Q: What does r²SCAN+rVV10 give for the reaction Cu(dmap)2 → C10H23CuN2O2* + H* (by C-H scission, with the H going to the surface's N; Cu(dmap)2 = bis(1-dimethylamino-2-propoxo)copper) on clean (100)-oriented TiN surface (surface cell area 1.78 nm²) (remark: this method missed its lab check on barriers)?
A: The transition-state energy (relative to the separated reactants) is -3.01 eV.

Task: estimate the transition-state theory on optB88-vdW//r²SCAN+rVV10 result for the reaction Ru(tmm)(CO)3 → Ru(tmm)(CO)2* + CO* (Ru(tmm)(CO)3 = tricarbonyl(trimethylenemethane)ruthenium) at a full inhibitor layer of acetic acid (bound by AcOH → C2H3O2* + ½ H2; 7.2 per nm²) on bare Pt(111) (1.67 nm² cell, gas at 10 Pa) (remark: not checked against measurements; from a constrained structure, not a true saddle; the final products' energy is unknown; the inhibitors move aside, over an unknown barrier; with estimated vibrations).
Answer: log10 of the net rate per site in s⁻¹, ignoring competing reactions (150 °C) -40.7, log10 of the net rate per site in s⁻¹, ignoring competing reactions (250 °C) -33.3 and log10 of the net rate per site in s⁻¹, ignoring competing reactions (350 °C) -28.2

Q: What does transition-state theory on rev-vdW-DF2//r²SCAN+rVV10 give for Hf(NO3)4 adsorbed on a full inhibitor layer of aniline (bound by aniline → C6H6N* + ½ H2; 2.7 per nm²) on bare W(110) surface (surface cell area 1.48 nm²) (remark: not checked against measurements; the adsorbed precursor is ionized, so this holds only at about one per cell; with estimated vibrations)?
A: The Arrhenius activation energy of molecular desorption (250 °C) is 1.01 eV, the log10 of the rate constant of molecular desorption in s⁻¹ (150 °C) is 5.6, the log10 of the rate constant of molecular desorption in s⁻¹ (250 °C) is 7.9 and the log10 of the rate constant of molecular desorption in s⁻¹ (350 °C) is 9.5.

Q: What does transition-state theory on optB88-vdW//r²SCAN+rVV10 give for the reaction Ge-H* + PH2(tBu) → Ge-tBu* + PH3 (PH2(tBu) = (tert-butyl)phosphine) on germanium (100) surface, 2×1 dimer reconstruction, with one hydrogen atom on each dimer atom (surface cell area 1.28 nm², p = 10 Pa) (remark: r2SCAN+rVV10 missed its lab check on sticking probabilities; from a constrained structure, not a true saddle; with estimated vibrations)?
A: The log10 of the net rate per site in s⁻¹, ignoring competing reactions (150 °C) is -17.9, the log10 of the net rate per site in s⁻¹, ignoring competing reactions (250 °C) is -14.5, the log10 of the net rate per site in s⁻¹, ignoring competing reactions (350 °C) is -12.2 and the log10 of the net rate per site in s⁻¹, ignoring competing reactions (450 °C) is -10.5.

Q: What does r²SCAN+rVV10 give for the reaction Ru(CO)3(tmm·H)* + H2 → Ru(CO)2(tmm·H)(H2)* + CO on amorphous Ta₂O₅ substrate (OH density 4.7/nm²) after the Ru(tmm)(CO)₃ precursor chemisorbs on O-H* without ligand loss to give O-Ru(CO)₃(tmm·H)* (surface cell area 1.27 nm²) (remark: one patch of a glass that a learned potential made; the slab has a lower form)?
A: The Ru-H distance in the product between the atoms that were meant to bond is 2.02 Å.

Task: estimate the r²SCAN+rVV10 result for the reaction O-H* + Mo(PhEt)2 → O-Mo(PhEt)(PhEt·H)* (Mo(PhEt)2 = bis(ethylbenzene)molybdenum) on a-HfO₂ slab with 6.7 surface OH per nm² (surface cell area 1.19 nm²) (remark: not checked against measurements; one patch of a glass that a learned potential made).
Answer: reaction energy (from the separated reactants to the adsorbed products) -0.99 eV

Task: estimate the rev-vdW-DF2//r²SCAN+rVV10 result for the reaction Mo(PhEt)(PhEt·H)* + H2 → MoH(PhEt)(PhEt·H)* + H* (with that H on an atom that held the fragment) on β-Si3N4(0001) with 6.0 OH and 6.0 NH per nm², carrying the product of O-H* + Mo(PhEt)2 → O-Mo(PhEt)(PhEt·H)* (surface cell area 1.50 nm²) (remark: not checked against measurements; a product has no bond to the surface, and might desorb; other bonds change too; the reference surface relaxed to a lower form; the slab has a lower form; the surface rearranged as it relaxed).
Answer: reaction energy (from the separated reactants to the adsorbed products) -0.54 eV

Task: estimate the transition-state theory on rev-vdW-DF2//r²SCAN+rVV10 result for tricarbonyl(2,3-dimethylbutadiene)ruthenium adsorbed on amorphous Al2O3 with 7.2 F per nm² (1.11 nm² cell, gas at 10 Pa) (remark: not checked against measurements; one patch of a glass that a learned potential made; the slab has a lower form).
Answer: log10 of the equilibrium fractional coverage by the intact molecule, ignoring reactions (250 °C) -5.2

Task: estimate the transition-state theory on rev-vdW-DF2//r²SCAN+rVV10 result for the reaction O-H* + CoCp(CO)2 → O-Co(CO)2* + CpH (CoCp(CO)2 = dicarbonyl(cyclopentadienyl)cobalt) at a full inhibitor layer of (dimethylamino)trimethylsilane (bound by SiMe3(NMe2) + H* → SiC3H9* + C2H7N; 2.8 per nm²), less one molecule per cell, on a-SiO₂ slab with 4.1 surface OH per nm² (surface cell area 1.45 nm², p = 10 Pa) (remark: not checked against measurements; one patch of a glass that a learned potential made; the slab has a lower form; with estimated vibrations).
Answer: log10 of the rate constant of the reaction from the adsorbed state in s⁻¹ (250 °C) -7.7

Task: estimate the optB88-vdW//r²SCAN+rVV10 result for the reaction N-H* + MoO2Cl2 → N-MoOCl2(OH)* on θ-TaN(0001) terminated by a full layer of NH at the next N sites (surface cell area 0.89 nm²) (remark: not checked against measurements; a structure isn't fully relaxed; its electronic state is in doubt).
Answer: reaction energy (from the separated reactants to the adsorbed products, with the surface annealed) -1.28 eV

Q: What does transition-state theory on optB88-vdW//r²SCAN+rVV10 give for the reaction C8H18O3P* → C8H17* + HO3P* at a full inhibitor layer of octylphosphonic acid (bound by OctPO3H2 → PC8H18O3* + ½ H2; 5.7 per nm²) on bare Ru(0001) surface (surface cell area 1.57 nm²) (remark: r2SCAN+rVV10 missed its lab check on layers' densities and losses; a product that is written as adsorbed lies loose; faster ways of decomposing weren't searched; the product can fall back, so it assumes a further step that takes 1 s; the products may lie far above their lowest places; with estimated vibrations)?
A: The log10 of the net rate per site in s⁻¹, ignoring competing reactions (150 °C) is -21.8, the log10 of the net rate per site in s⁻¹, ignoring competing reactions (250 °C) is -15.1, the log10 of the net rate per site in s⁻¹, ignoring competing reactions (350 °C) is -11.5 and the log10 of the net rate per site in s⁻¹, ignoring competing reactions (450 °C) is -9.9.

Task: estimate the transition-state theory on rev-vdW-DF2//r²SCAN+rVV10 result for the reaction O-[C6H11]* + Ru(EtCp)2 → O-Ru(EtCp)* + [C6H11]EtCp (Ru(EtCp)2 = bis(ethylcyclopentadienyl)ruthenium) at a full inhibitor layer of 3-hexyne (bound by hexyne + H* → C6H11*; 2.8 per nm²) on OH-terminated wz-CoO(0001), 5.7 bridge-bonded OH per nm², a model for cobalt's native oxide (surface cell area 1.40 nm², p = 10 Pa) (remark: not checked against measurements; from a constrained structure, not a true saddle; this method nearly closes the oxide's gap; with estimated vibrations).
Answer: log10 of the rate constant of the reaction from the adsorbed state in s⁻¹ (250 °C) -47.0